r2SCAN+rVV10 run on BeIrSr2 (space group R3m, #160) finished: bulk modulus K = 30 GPa
r²SCAN run on K2Se5Th2 (space group Cmc21, #36) finished: bulk modulus K = 27 GPa
r²SCAN run on Ni5Pr (space group P6/mmm, #191) finished: bulk modulus K = 153 GPa
r²SCAN run on B4HfY (space group P6/mmm, #191) finished: bulk modulus K = 207 GPa
r²SCAN run on CoPt2 (space group P-3m1, #164) finished: bulk modulus K = 243 GPa
r²SCAN run on Ge3Ni5 (space group C2/c, #15) finished: bulk modulus K = 178 GPa
r²SCAN run on Pt9Rh3Y4 (space group R-3, #148) finished: bulk modulus K = 189 GPa
r²SCAN run on SmTiGe (space group P4/nmm) finished: bulk modulus K = 85 GPa
LDA run on S14Se12Ti13 (space group P-3m1, #164) finished: bulk modulus K = 52 GPa
r²SCAN run on CuZr8N8S5 (space group P2/m) finished: bulk modulus K = 150 GPa
r²SCAN run on In4S20Sn3Ta3 (space group P1, #1) finished: bulk modulus K = 23 GPa
r2SCAN+rVV10 run on CuLi (space group P4/nmm, #129) finished: bulk modulus K = 43 GPa